Calculated properties

Q: What does r2SCAN+rVV10 give for the band of the O-H stretch of hydrogen-bonded OH bonded to Si (one mode per cell) at the reacting site before the step O-Ru(EtCp)* + N2H4 → O-Ru(NHNH2)* + EtCpH (earlier: Ru(EtCp)(dmpd) binds at O-H and loses dmpd as Hdmpd; dmpd = 2,4-dimethylpentadienyl) on α-cristobalite SiO2(101) with 4.9 single silanols per nm² (1.6 nm² cell) (remark: such values missed their lab check in r2SCAN+rVV10; rough for a hydrogen-bonded group)?
A: The anharmonic wavenumber (Morse estimate) is 3295 cm-1.